First-principles data

Task: estimate the r2SCAN+rVV10//rev-vdW-DF2 result for the reaction Al(C2H5)2(Cp)* → Al(C2H5)2* + (Cp)* on Al-terminated Al3Ta(110) (remark: this method puts whole depositions too far uphill).
Answer: reaction energy (each species adsorbed separately) -0.74 eV

Task: estimate the r2SCAN+rVV10//rev-vdW-DF2 result for the reaction HI* + O* → OH* + I* on Si-terminated MnP-type RhSi(011) (axes b < a < c) (remark: not checked against measurements).
Answer: reaction energy (each species adsorbed separately) -2.52 eV

Q: What does RPBE//rev-vdW-DF2 give for CCH2CH2CCCHCHC* dissociation into CCH2CH2C* and CCHCHC* on Ru(0001) (remark: not checked against measurements)?
A: The reaction energy (each species adsorbed separately) is -0.50 eV.

Q: What does optB88-vdW//rev-vdW-DF2 give for dissociation of adsorbed SiBr2Cl2 into SiBr2Cl* and Cl* on Si-terminated Mo5Si3(110) (remark: not checked against measurements)?
A: The reaction energy (each species adsorbed separately) is -1.60 eV.

Task: estimate the RPBE//rev-vdW-DF2 result for BHBr2(ads) → BHBr(ads) + Br(ads) on the Mo(321) surface (remark: not checked against measurements).
Answer: reaction energy (each species adsorbed separately) -1.05 eV

Q: What does optB88-vdW//rev-vdW-DF2 give for CHCHCHCHCCHC* dissociation into CHCHCCHC* and C2H2* on Rh(111) (remark: not checked against measurements)?
A: The reaction energy (each species adsorbed separately) is 0.34 eV.

Task: estimate the RPBE//r2SCAN+rVV10 result for the reaction BH2* → BH* + H* (decomposition of an adsorbed fragment; the group's H moves to a surface Si atom that is three or more bonds from its site, and its B atom bonds to a surface Si atom that is two bonds from its site) at the two atoms of one dimer (Si-BH2 and Si-H) on Si(001) 2×1 surface without co-adsorbates (periodic surface cell, 2.36 nm²) (remark: not checked against measurements; a bare dimer is flat rather than buckled in some state; the surface rearranged as it relaxed).
Answer: reaction energy -0.26 eV and reaction energy (to the product, at the best site found) -0.64 eV

Q: What does r2SCAN on r2SCAN+rVV10 geometries give for the reaction Si-N + NH3 → Si-NH2 + H-N of one molecule with one Si-N bond in SiN:H (amorphous, H content 20 at.%, model Si44N62H26) (site-averaged over 3 representative bonds) (remark: the same calculation in r2SCAN+rVV10 missed its lab check on reaction energies; the glass is a bond-switching model; at some sites the attacked bond doesn't fully break)?
A: The reaction energy (from the free gas and the empty glass, negative if favourable) is 2.67 eV.